Calculated properties

| formula | space group | system | theory | work function Φ [eV] |
|---|---|---|---|---|
| intermetallic MoCu5(110) | P4/mmm | film thickness 5.4 Å | HSE06 | 4.34 |
| intermetallic TiNb7(100) | I4/mmm | film thickness 11.5 Å | r2SCAN+SOC | 4.58 |